Computed values

With HSE06 hybrid DFT, we obtain for NaAuS [Fddd] a theoretical min. direct gap of 2.99 eV.

With HSE06 hybrid DFT, we obtain for elpasolite YNaRb2F6 a theoretical min. direct gap of 8.85 eV.